According to HSE06+rVV10 on r2SCAN+rVV10 geometries, lone In atom on a substrate-free pristine 1T-TiS2 single layer (remark: the same calculation in r2SCAN+rVV10 missed its lab check) has an E_bind at the most favourable binding site, free-atom reference, positive when bound of 2.79 eV and an ETS (through-sheet penetration, free atom = 0) of 1.34 eV.